formula; case; functional; minimum H-bond length, surface S-H···O (H···acceptor distance) [angstrom]; largest change in d(O–H) from the free to the adsorbed molecule [angstrom]; largest change in d(C–O) from the free to the adsorbed molecule [angstrom]
EtOH adsorbed on Ge(100)-(2×1), with one SH and one H on each dimer, and every SH on the same side of the row; coverage 0.78 per nm², intact; r2SCAN+rVV10; 1.91; 0.013; 0.010